DFT results

Within r²SCAN, La1 P2 Sc1 (R$\bar{3}$m, no. 166) is found to have a shear modulus μ of 53.2 GPa, a Young's modulus (Y) of 132 GPa, a negative ratio of transverse to axial strain of 0.24, a crystallographic density D$_{x}$ of 4.41 g/cc, a bulk modulus of 85.9 GPa and a universal elastic anisotropy index of 0.41.

Ga1 Sc4 Te3 (P2/c, no. 13) was studied in r²SCAN, where its avg. Bader charge (Sc) equals 1.54 e, its avg. Bader charge (Ga) equals -2.02 e and its avg. Bader charge (Te) equals -1.38 e.

Within r2SCAN+rVV10, S1 Te4 Y5 (I4/mmm, no. 139) is found to have an electron occupation of the 3p subshell per sulfur atom of 4.6 and an occupied S 3p band center relative to the Fermi level of -5.48 eV.

Within r²SCAN, Cu2 In2 Pd1 Pt1 Zr2 (P$\bar{4}$m2, no. 115) is found to have a density of states at the Fermi level with spin-orbit coupling of 0.38 per eV per atom.